## the gas-phase dissociative ionization e⁻ + i-C3F7 → C3F6⁺ + F + 2 e⁻, parent molecule: heptafluoroisopropyl radical
PBE0-D3(BJ)//ωB97X-D3(BJ) results
remark: not checked against measurements
thermochemical threshold energy at 0 K: 13.09 eV

## the gas-phase dissociative electron attachment e⁻ + InMe2(NEt2) → InMe(NEt2) + CH3⁻
PBE0-D3(BJ)//ωB97X-D3(BJ) results
remark: not checked against measurements
thermochemical threshold energy at 0 K: 2.68 eV

## gas-phase dissociative ionization e⁻ + SiH(OMe)2 → SiH(OMe)⁺ + OCH3 + 2 e⁻
r2SCAN-D4//ωB97X-D3(BJ) results
remark: not checked against measurements
thermochemical threshold energy at 0 K: 11.59 eV

## H⁻ formation from gaseous CH2=CHCN by electron-induced ion-pair dissociation, leaving CH2CCN⁺, parent molecule: acrylonitrile
PBE0-D3(BJ)//ωB97X-D3(BJ) results
remark: not checked against measurements
thermochemical threshold energy at 0 K: 13.06 eV